At the DFT-r2SCAN level, NiSi in Pnma (MnP-type structure, axes b < a < c, in shear on (101) along [010], other stresses relaxed) shows a stiffness of the softest long-wavelength acoustic wave (at 10.5% shear strain) of 21.8 GPa. At the TASK level, Sn_In point defect close to the interface of amorphous HfO$_{2}$ on amorphous In$_{2}$O$_{3}$ (6.6 Å into the amorphous In2O3 from interface 1) (remark: one site in one model; shallow levels aren't counted) shows a stable charge across the gap of amorphous In2O3 of 1 e. According to rev-vdW-DF2, CH$_{3}$C(O)CHC(CH$_{2}$)O* → CH$_{2}$C(O)CHC(CH$_{2}$)O* + H* on Ru(0001) has a C-H distance in the transition state (breaking bond) of 1.44 Å, a magnitude of the transition state's imaginary frequency (rigid slab) of 803 cm-1, a net Bader charge on the adsorbate in the transition state of -1.03 e and a zero-point correction to the forward barrier of -0.12 eV. According to ωB97X-D3(BJ), the gas-phase reaction HfCpCl3 + SiCl(OSiH3)3 → HfCl4 + Si(OSiH3)3(cyclo[CHCHCHCHCH]) (second reactant: a molecular model of a chloride; surface modeled: silica) has a Hf-Cl distance (new bond in the first product) of 2.31 Å, a Hf-Cl Mayer bond order (new bond in the first product) of 1.17, a Hirshfeld charge on the Hf in the first product of 0.66 e, a Si-C distance (new bond in the second product) of 1.87 Å, a Si-C Mayer bond order (new bond in the second product) of 0.98 and a Hirshfeld charge on the Si at the reaction site in the second product of 0.56 e. According to optB88-vdW//rev-vdW-DF2, the reaction TiF3* → TiF2* + F* on Al-terminated γ-TiAl(110) (remark: this method puts whole depositions too far uphill) has a reaction energy (each species adsorbed separately) of 0.47 eV. At the rev-vdW-DF2 level, a single Sb-for-Ir substitution 4.4 Å under the mixed Al–Ir termination of IrAl(110) (remark: this method missed its lab check on pure metals) shows a substitution energy (Sb taken from gaseous SbH3 minus 3/2 H2, Ir returned to solid Ir) of 3.23 eV. At the scalar-relativistic r2SCAN level, an isolated system of one neutral fluorine atom and one neutral xenon atom (lowest electronic state found, classical scattering by the repulsive part of the potential, by centre-of-mass energy) (remark: not checked against measurements) shows a momentum-transfer cross section (at 100 eV) of 3.31 Å², a momentum-transfer cross section (at 300 eV) of 2.03 Å², a momentum-transfer cross section (at 1000 eV) of 0.992 Å² and a momentum-transfer cross section (at 3000 eV) of 0.460 Å². At the optB88-vdW on rev-vdW-DF2 geometries level, an ordered monolayer of the carboxylic acid C12H24O2 (R-COOH → RCOO* + H*, R = undecyl, H* on a surface anion) on clean (111) facet of Cu$_{2}$O (4.84 molecules per nm², 3 per cell) (remark: this kind of calculation missed its lab check; such changes were mostly too negative; a non-stoichiometric surface may be more stable; not every molecule is bonded to the surface; protons moved, so the layer isn't quite the equation's product; includes a rearrangement of the surface) shows a change in work function on coating (the step in the vacuum level, with no band bending) of -1.46 eV. According to LAK with a full core hole on r2SCAN geometries, the O atom (of those within 4 Å) whose 1s level changes most at an O vacancy (charge 0) in amorphous mixed oxide of indium, gallium and zinc in the atomic proportions 2:1:1 (remark: such values missed their lab check; a learned potential made the glass; some sites may ionize in a larger cell; some sites include a lasting rearrangement of the glass) has a centroid of the O K-edge absorption (over 528 to 548 eV, with 1 eV broadening, calibrated to ZnO's measured peak, mean over 16 sites) of 538.46 eV, a centroid of the O K-edge absorption (over 528 to 548 eV, with 1 eV broadening, calibrated to ZnO's measured peak, lowest of 16 sites) of 537.81 eV, a centroid of the O K-edge absorption (over 528 to 548 eV, with 1 eV broadening, calibrated to ZnO's measured peak, highest of 16 sites) of 539.03 eV, a scatter (1σ) of the centroid of the O K-edge absorption (over 16 sites) of 0.30 eV, a centroid of the O K-edge absorption (over 528 to 548 eV, with 1 eV broadening, calibrated to ZnO's measured peak, mean over the 3 sites where it's bonded to 2 In and 1 Ga) of 538.71 eV and a centroid of the O K-edge absorption (over 528 to 548 eV, with 1 eV broadening, calibrated to ZnO's measured peak, mean over the 4 sites where it's bonded to 2 In and 1 Zn) of 538.34 eV. At the rev-vdW-DF2 level, the dissociation of adsorbed cyclo[CH$_{2}$CH$_{2}$CHCHCH] into adsorbed cyclopentadiene and H on the Al-terminated (110) surface of Al$_{3}$Ta (remark: not checked against measurements) shows a reaction energy (each species adsorbed separately) of 0.81 eV. According to ωB97M-V//ωB97X-D3(BJ), gaseous SiEtCl (name: chloro(ethyl)silicon) has a ground-state spin multiplicity of 1. According to DFT (LDA), polar orthorhombic (Pca21) Hf0.25Zr0.75O2 with uncompensated vacancies on 1.56% of the O sites (stress-free, one quasi-random Zr24Hf8O63 cell) (remark: not checked against measurements) has a calculated band gap (counting any defect levels) of 1.36 eV. According to DFT-HSE06, amorphous indium zinc oxide (2:1 In:Zn) with one O replaced by N (at an O site originally bonded to In at 2.09 Å, In at 2.22 Å, In at 2.25 Å, Zn at 2.47 Å) (remark: a learned potential made the glass; not checked against measurements, and a related check on crystals missed; a single hole may be bound too weakly; one site in one model) has a transition level below conduction band (+1/0) of -1.07 eV and a transition level above valence band (+1/0) of 2.94 eV. At the DFT-HSE06 level, H_i in the interfacial region of Si$_{3}$N$_{4}$ on Si(001) (1.3 Å into the amorphous Si3N4 from interface 2, bonded to 1 N at charge +1, bonded to 1 Si at charge -1) (remark: one site in one model; one charge is only metastable; a lower state of another sort isn't counted; the defect moves or rebonds away from this site; its depth differs with its charge; this method missed its lab check) shows a transition level above valence band of Si (0/-1) of -0.11 eV, a transition level below conduction band of Si (0/-1) of 1.23 eV, a transition level above valence band of amorphous Si3N4 (0/-1) of 1.36 eV and a transition level below conduction band of amorphous Si3N4 (0/-1) of 3.09 eV. According to transition-state theory on HSE06-D3(BJ)//r2SCAN+rVV10, the reaction PH3(g) → PH2* + H* (dissociative adsorption) at the two atoms of one dimer (bare Ge and bare Ge) on clean (001) surface of silicon with 2×1 periodicity (2.36 nm² cell) (remark: r2SCAN+rVV10 missed its lab check on barriers; the adsorbed state is at another site) has a log10 of the rate constant of crossing the barrier in s⁻¹ (from the adsorbed state, 400 °C) of 4.1, a log10 of the rate constant of crossing the barrier in s⁻¹ (from the adsorbed state, 600 °C) of 6.1, a log10 of the rate constant of crossing the barrier in s⁻¹ (from the adsorbed state, 800 °C) of 7.3 and a log10 of the rate constant of crossing the barrier in s⁻¹ (from the adsorbed state, 1000 °C) of 8.1. According to DFT-r2SCAN, ZnO:Sb (P63mc, [Sb] = 2.6×10²¹ cm⁻³, 6.25% of Zn sites) (periodic array of neutral dopants, at the undoped r2SCAN lattice, site symmetry 1, no spin-orbit coupling) (remark: not checked against measurements; another form is close in energy, and other methods may prefer it; the Fermi level is uncertain) has a Fermi level above the conduction band edge of 1.147 eV. According to ωB97M-V/SMD//B3LYP-D4 with 12 explicit outer waters, the aqueous half-reaction [VO3Cl]²⁻ + H2O + H⁺ + e⁻ ⇌ [VOCl(OH)3]²⁻ (remark: the method's mean absolute error on like measurements is 0.19 V) has a standard reduction potential vs SHE of 0.70 V. According to LAK on r2SCAN geometries, an O atom (bonded to 2 In and 1 Zn; 3.30 Å from the defect) at interstitial H (charge +1; as a hydroxyl; nearest metals In at 2.6 Å, Zn at 2.6 Å, In at 2.6 Å, In at 2.6 Å and In at 2.7 Å) in amorphous mixed oxide of indium, gallium and zinc in the atomic proportions 5:1:3 (remark: such values missed their lab check; a learned potential made the glass) has a quadrupole coupling C_Q of ¹⁷O of 3.85 MHz. At the DFT-PBEsol level, antipolar o-Hf$_{0.5}$Zr$_{0.5}$O$_{2}$ (Pbca) with 6.25% Co cation substitution compensated by 3.12% vacancies on the O sublattice (stress-free, one quasi-random Hf15Zr15Co2O62 cell) (remark: not checked against measurements) shows a calculated band gap (counting any defect levels) of 0.80 eV. At the PBEsol on HSE06 geometries level, interstitial O in monoclinic ZrO2 in P21/c (charge +1, spin 1/2, about C1 symmetry, nucleus: Zr with 8 O at 2.07 to 2.59 Å, 2.59 Å from the atom with the most spin) (remark: this charge is never the stable one; the isotropic part lacks core polarization) shows an axial ⁹¹Zr hyperfine coupling b (A∥ = a + 2b) of 0.05 MHz. According to r2SCAN on HSE06 geometries, the V$_\text{O}$–V$_\text{Hf}$ center in monoclinic hafnium oxide in P2$_{1}$/c (charge -1, spin 1/2, on the O site with 3 Hf at a mean 2.08 Å, about C1 symmetry, nucleus: O with 3 Hf at 2.05 to 2.15 Å, 2.59 Å from the atom with the most spin) (remark: this charge is never the stable one; in a test radical the isotropic part was over 25% off the all-electron value) has an isotropic ¹⁷O hyperfine coupling a of -13.7 MHz and an axial ¹⁷O hyperfine coupling b (A∥ = a + 2b) of -9.00 MHz. According to DFT-HSE06, interstitial H in rhombohedral LaAlO3 in R-3c (in its lowest form at each charge) (remark: rough, as the host's stress is far from linear; it may have changed its form; not checked against measurements) has a change in formation energy at -2% biaxial strain in the (001) plane (charge -1, Fermi level at the valence band top) of 165 meV, a change in formation energy at +2% biaxial strain in the (001) plane (charge -1, Fermi level at the valence band top) of -340 meV and a change in formation energy at +1% strain under uniaxial stress along [100] in the most favourable orientation (charge -1, Fermi level at the valence band top) of -132 meV. According to HSE06 on r2SCAN geometries, an O atom (bonded to 2 In and 2 Zn; 3.19 Å from the defect) at an O vacancy holding one H (charge -1; as H on metal; the missing O was bonded to 2 In and 2 Zn; nearest metals In at 2.0 Å, Zn at 2.0 Å, In at 2.5 Å, Zn at 2.8 Å and Ga at 3.6 Å) in InGaZnO$_{4}$ in the amorphous state (remark: such values missed their lab check; a learned potential made the glass; it may ionize in a larger cell; metals trap two of the electrons, and in HSE06 such forms are almost never as stable as charge +1) has a quadrupole coupling C_Q of ¹⁷O of -3.27 MHz. At the ωB97M-V without VV10//ωB97X-D3(BJ) level, gaseous TiCl(NH2)2 (name: diamidochlorotitanium) shows a dipole moment of 3.19 D.